Calculated properties

At the r²SCAN level, the (321) surface of Th3N4 (space group I-43d) shows a surface energy σ of 1.36 J/m².